First-principles data

Q: What does mBJ give for Rb₂MgCdAs₂ (P4̄m2, tetragonal)?
A: The mean electron mass is 0.22 electron masses.

Q: What does r2SCAN meta-GGA give for TiSi3C4 (P3m1)?
A: The mean electron mass is 0.92 electron masses.

Task: estimate the r2SCAN+D4 result for Al₄Sb₃As (P2₁, monoclinic) (remark: doubtful: the gap is so narrow that the bands may be inverted).
Answer: mean electron mass 0.06 electron masses

Task: estimate the AM05 result for Li₄Sr₃Sn₂N₆ (C2/m, monoclinic).
Answer: mean electron mass 0.24 electron masses

Task: estimate the r2SCAN meta-GGA result for CaSr4Se3S2 (Cm) (remark: doubtful).
Answer: mean electron mass 0.41 electron masses

Q: What does r2SCAN meta-GGA give for RbPtO6I (P312) (remark: doubtful)?
A: The mean electron mass is 1.92 electron masses.

Q: What does r2SCAN meta-GGA give for Cu₂In₂S₃O (Cm, monoclinic)?
A: The mean electron mass is 0.30 electron masses.

Task: estimate the DFT (PBEsol) result for Ca₄N₂ClI (R3̄m, rhombohedral).
Answer: mean electron mass 0.55 electron masses

Task: estimate the DFT (PBEsol) result for YScAlN3 (P3m1) (remark: doubtful: the gap is so narrow that the bands may be inverted).
Answer: mean electron mass 0.27 electron masses

Task: estimate the HSE06 hybrid DFT result for K₂LiF₃ (C2/c, monoclinic).
Answer: mean electron mass 0.60 electron masses

Task: estimate the SOGGA result for mercury(II) metavanadate (HgV₂O₆) (Amm2, orthorhombic).
Answer: mean electron mass 1.06 electron masses

Task: estimate the WC result for BaSrY₄O₈ (F4̄3m, cubic).
Answer: mean electron mass 0.43 electron masses

Task: estimate the DFT (PBEsol) result for Zn7Se2S4Te (Cm).
Answer: mean electron mass 0.13 electron masses

Q: What does DFT-LDA give for LiCaAs (P6̄m2, hexagonal) (remark: doubtful: the gap is so narrow that the bands may be inverted)?
A: The mean electron mass is 0.56 electron masses.

Q: What does r2SCAN meta-GGA give for ZnCd3S2Te2 (Cm)?
A: The mean electron mass is 0.12 electron masses.

Q: What does r2SCAN meta-GGA give for AlIn₂GaS₂Se₄ (P1, triclinic)?
A: The mean electron mass is 0.21 electron masses.